Simulation summary

With HSE06 on r2SCAN geometries, we obtain for an O atom (bonded to 1 In and 3 Zn; 2.77 Å from the defect) at interstitial H (charge -1; as H on metal; nearest metals In at 1.9 Å, Zn at 2.1 Å, Ga at 2.1 Å, Zn at 2.3 Å and In at 3.1 Å) in InGaZnO4 with an amorphous structure (remark: such values missed their lab check; a learned potential made the glass; usually not the lowest form at this charge) a ¹⁷O QCC (C_Q) of 3.34 MHz.